Within PET-OMat-S (machine-learned potential), NiRuGe₂ (No. 4) is found to have an energy of formation of -0.25 eV/atom.